Task: estimate the WC result for the (100) surface plane of beta-gallium oxide [C2/m] (17.9 Å slab).
Answer: ionization potential 7.24 eV

Task: estimate the r2SCAN result for the (11-20) surface plane of layered lithium niobite (4.3 Å slab).
Answer: EA 2.75 eV

Q: What does PBE give for the (010) surface plane of monoclinic SnGe2Te3 [Cm] (4.3 Å slab)?
A: The average distance from each atom to its closest neighbor is 2.874 Å, the vertical distance between the film's topmost and bottommost nuclei is 2.425 Å and the shortest interatomic distance is 2.835 Å.

Task: estimate the HSE06@PBE result for Mo2S3Se [Pm].
Answer: computed E_g^dir 1.999 eV

Q: What does PBE+D3(BJ) give for a neutral H interstitial defect (H_i) in trigonal ordered In0.25Ga0.75Se0.75S0.25 [P3m1] (32-site supercell) (remark: doubtful: the moment doesn't fit the electron count, so bands are partly filled on this k-mesh)?
A: The net spin magnetic moment per cell is 0.556 μB and the largest local magnetic moment (spin contribution) is 0.072 μB.

Task: estimate the PET-MAD-S 1.6+D3(BJ) (machine-learned potential) result for a sheet of MoPBr [P63mc] (1 layer).
Answer: formation energy -0.26 eV/atom

Task: estimate the PBE result for hexagonal TiNbInC [P-6m2].
Answer: average volume per atom 15.5 Å3/atom

Q: What does PBEsol give for trigonal Sc2InN3 [P-3m1]?
A: The computed width of the largest electronic gap close to E_F is 0.442 eV and the computed HOMO-LUMO gap is 0.442 eV.